1. Ga4Pt4Sr3 (space group Immm): DFT-r2SCAN mean Bader basin volume (Sr) 18.8 Å³, mean Bader basin volume (Pt) 29.4 Å³, mean Bader basin volume (Ga) 17.7 Å³
2. Al4Pd6La (space group P-6m2): DFT-r2SCAN mean Bader basin volume (La) 21.1 Å³, mean Bader basin volume (Pd) 21.7 Å³, mean Bader basin volume (Al) 7.7 Å³
3. RhCoNb2 (space group P4/mmm): DFT-r2SCAN mean Bader basin volume (Nb) 14.0 Å³, mean Bader basin volume (Co) 14.3 Å³, mean Bader basin volume (Rh) 17.8 Å³
4. Pt2SnGe2 (space group C2/m): DFT-r2SCAN mean Bader basin volume (Pt) 21.6 Å³, mean Bader basin volume (Sn) 19.7 Å³, mean Bader basin volume (Ge) 16.0 Å³
5. RuNb3 (space group P4/mmm): DFT-r2SCAN mean Bader basin volume (Nb) 15.5 Å³, mean Bader basin volume (Ru) 20.2 Å³
6. VMg3Cl8 (space group R-3m): r2SCAN+U+rVV10 mean Bader basin volume (Mg) 5.4 Å³, mean Bader basin volume (V) 11.3 Å³, mean Bader basin volume (Cl) 29.5 Å³
7. Mn2BaAsN2 (space group P-1): DFT-r2SCAN mean Bader basin volume (Ba) 27.9 Å³, mean Bader basin volume (Mn) 11.2 Å³, mean Bader basin volume (As) 31.4 Å³, mean Bader basin volume (N) 17.9 Å³
8. V2AlBaO8 (space group P-3m1): DFT-r2SCAN mean Bader basin volume (Ba) 24.3 Å³, mean Bader basin volume (Al) 3.1 Å³, mean Bader basin volume (V) 7.7 Å³, mean Bader basin volume (O) 16.6 Å³
9. InAgLa2Se5 (space group Pnma): r2SCAN+rVV10 mean Bader basin volume (Ag) 20.0 Å³, mean Bader basin volume (La) 21.6 Å³, mean Bader basin volume (In) 17.0 Å³, mean Bader basin volume (Se) 29.4 Å³
10. WTi (space group P21/m): DFT-r2SCAN mean Bader basin volume (Ti) 11.5 Å³, mean Bader basin volume (W) 20.7 Å³
11. C12H32S2Si4 (space group P-1): r2SCAN+rVV10 mean Bader basin volume (Si) 8.8 Å³, mean Bader basin volume (C) 13.7 Å³, mean Bader basin volume (H) 7.2 Å³, mean Bader basin volume (S) 25.5 Å³
12. tetradymite-type Sb2Te2Se: r2SCAN+rVV10 mean Bader basin volume (Sb) 24.4 Å³, mean Bader basin volume (Te) 39.2 Å³, mean Bader basin volume (Se) 28.0 Å³
13. Mn2C (space group Pnnm): DFT-r2SCAN mean Bader basin volume (Mn) 10.8 Å³, mean Bader basin volume (C) 10.1 Å³
14. CuTb2KS4 (space group Cmcm): DFT-r2SCAN mean Bader basin volume (K) 20.0 Å³, mean Bader basin volume (Tb) 16.1 Å³, mean Bader basin volume (Cu) 13.5 Å³, mean Bader basin volume (S) 29.4 Å³
15. Be2BaK2F8 (space group R-3m): DFT-r2SCAN mean Bader basin volume (K) 17.6 Å³, mean Bader basin volume (Ba) 23.3 Å³, mean Bader basin volume (Be) 1.3 Å³, mean Bader basin volume (F) 14.8 Å³
16. CoPaLi2H8 (space group P2/m): DFT-r2SCAN mean Bader basin volume (Li) 3.1 Å³, mean Bader basin volume (Pa) 20.0 Å³, mean Bader basin volume (Co) 11.1 Å³, mean Bader basin volume (H) 7.3 Å³